DFT results

GeSe3 (Pbcm, orthorhombic) by the Bethe-Salpeter equation (on r2SCAN's bands) -> BSE binding energy of the lowest singlet exciton 0.135 eV, energy difference ΔE between the first non-dark singlet state and the lowest singlet state 0.000 meV, exciton singlet–triplet splitting 15.9 meV
Cs2O6S2 (P6_3mc, hexagonal) by the Bethe-Salpeter equation (on r2SCAN's bands) -> BSE binding energy of the lowest singlet exciton 2.174 eV, energy offset ΔE of the lowest optically bright exciton from the lowest singlet state 700 meV, energy difference ΔE between the first non-dark singlet state and the lowest singlet state 700 meV, total oscillator strength f_tot of the first bright exciton 3.29 per nm³, oscillator strength of the first bright exciton along its strongest polarization direction 9.9 per nm³, exciton singlet–triplet splitting 985.1 meV
MgO5Se2 (Pbcn, orthorhombic) by the Bethe-Salpeter equation (on r2SCAN's bands) -> BSE binding energy of the lowest singlet exciton 0.842 eV, energy offset ΔE of the lowest optically bright exciton from the lowest singlet state 101 meV, energy difference ΔE between the first non-dark singlet state and the lowest singlet state 101 meV, total oscillator strength f_tot of the first bright exciton 1.26 per nm³, oscillator strength of the first bright exciton along its strongest polarization direction 3.8 per nm³, exciton singlet–triplet splitting 369.1 meV
CaSn2O4 (Imma) by the Bethe-Salpeter equation (on r2SCAN's bands) -> BSE binding energy of the lowest singlet exciton 0.395 eV, exciton singlet–triplet splitting 132.7 meV, oscillator strength of the first bright exciton along its strongest polarization direction 1.0 per nm³, total oscillator strength f_tot of the first bright exciton 0.34 per nm³, energy difference ΔE between the first non-dark singlet state and the lowest singlet state 144 meV, energy offset ΔE of the lowest optically bright exciton from the lowest singlet state 144 meV
CuF2O2Rb3 (Immm, orthorhombic) by the Bethe-Salpeter equation (on r2SCAN's bands) -> BSE binding energy of the lowest singlet exciton 2.371 eV, exciton singlet–triplet splitting 620.4 meV, oscillator strength of the first bright exciton along its strongest polarization direction 12.0 per nm³, total oscillator strength f_tot of the first bright exciton 4.00 per nm³, energy difference ΔE between the first non-dark singlet state and the lowest singlet state 1457 meV, energy offset ΔE of the lowest optically bright exciton from the lowest singlet state 1457 meV
CsTaI6 (C2/c) by the Bethe-Salpeter equation (on r2SCAN's bands) -> BSE binding energy of the lowest singlet exciton 0.353 eV, energy offset ΔE of the lowest optically bright exciton from the lowest singlet state 47 meV, energy difference ΔE between the first non-dark singlet state and the lowest singlet state 47 meV, total oscillator strength f_tot of the first bright exciton 0.17 per nm³, oscillator strength of the first bright exciton along its strongest polarization direction 0.5 per nm³, exciton singlet–triplet splitting 138.7 meV
BaCu2O4 (Cmmm) by the Bethe-Salpeter equation (on r2SCAN's bands) -> BSE binding energy of the lowest singlet exciton 1.394 eV, energy offset ΔE of the lowest optically bright exciton from the lowest singlet state 1229 meV, energy difference ΔE between the first non-dark singlet state and the lowest singlet state 442 meV, total oscillator strength f_tot of the first bright exciton 0.17 per nm³, oscillator strength of the first bright exciton along its strongest polarization direction 0.5 per nm³, exciton singlet–triplet splitting 600.8 meV
BHN (Cm, monoclinic) by the Bethe-Salpeter equation (on r2SCAN's bands) -> BSE binding energy of the lowest singlet exciton 1.179 eV, energy offset ΔE of the lowest optically bright exciton from the lowest singlet state 0.000 meV, energy difference ΔE between the first non-dark singlet state and the lowest singlet state 0.000 meV, total oscillator strength f_tot of the first bright exciton 9.47 per nm³, oscillator strength of the first bright exciton along its strongest polarization direction 28.4 per nm³, exciton singlet–triplet splitting 148.4 meV
AlNbO8Sr4 (P2_1/c, monoclinic) by the Bethe-Salpeter equation (on r2SCAN's bands) -> BSE binding energy of the lowest singlet exciton 0.853 eV, exciton singlet–triplet splitting 354.7 meV, oscillator strength of the first bright exciton along its strongest polarization direction 0.3 per nm³, total oscillator strength f_tot of the first bright exciton 0.11 per nm³, energy difference ΔE between the first non-dark singlet state and the lowest singlet state 0.000 meV, energy offset ΔE of the lowest optically bright exciton from the lowest singlet state 253 meV
CsMoOBr2F3 (C2/m) by the Bethe-Salpeter equation (on r2SCAN's bands) -> BSE binding energy of the lowest singlet exciton 2.222 eV, energy offset ΔE of the lowest optically bright exciton from the lowest singlet state 533 meV, energy difference ΔE between the first non-dark singlet state and the lowest singlet state 533 meV, total oscillator strength f_tot of the first bright exciton 0.47 per nm³, oscillator strength of the first bright exciton along its strongest polarization direction 1.4 per nm³, exciton singlet–triplet splitting 281.4 meV
O3SeZn (Pnma, orthorhombic) by the Bethe-Salpeter equation (on r2SCAN's bands) -> BSE binding energy of the lowest singlet exciton 0.639 eV, energy offset ΔE of the lowest optically bright exciton from the lowest singlet state 102 meV, energy difference ΔE between the first non-dark singlet state and the lowest singlet state 102 meV, total oscillator strength f_tot of the first bright exciton 0.25 per nm³, oscillator strength of the first bright exciton along its strongest polarization direction 0.8 per nm³, exciton singlet–triplet splitting 501.5 meV
Dy4HfLiMgO12Ta (P-1, triclinic), gap: G0W0 by the Bethe-Salpeter equation (on r2SCAN's bands) -> BSE binding energy of the lowest singlet exciton 0.975 eV, energy offset ΔE of the lowest optically bright exciton from the lowest singlet state 145 meV, energy difference ΔE between the first non-dark singlet state and the lowest singlet state 50 meV, total oscillator strength f_tot of the first bright exciton 0.43 per nm³, oscillator strength of the first bright exciton along its strongest polarization direction 1.3 per nm³, exciton singlet–triplet splitting 234.6 meV